First-principles data

Rb4CaCd3F12 (rubidium calcium cadmium fluoride) (Im-3m) / DFT-r2SCAN / energy spacing of the two uppermost valence bands: 0.57 eV